First-principles data

Compound & Case & Functional & Remark & lg(D / cm² s⁻¹) at 100 °C, Fermi level at EC, with trapping at charge -1 & lg(D / cm² s⁻¹) at 200 °C, Fermi level at EC, with trapping at charge -1 & lg(D / cm² s⁻¹) at 300 °C, Fermi level at EC, with trapping at charge -1 & lg(D / cm² s⁻¹) at 400 °C, Fermi level at EC, with trapping at charge -1 \\
\hline
hydrogen interstitial in low-density a-InGaZnO4 with a density of 4.75 g cm⁻³ & S3 (168-atom structural model) & DD-PBE0 + transition-state theory with r2SCAN prefactors & a learned potential made the glass; the activation energy is too high, to judge by measurements & -26.9 & -21.6 & -18.1 & -15.7 \\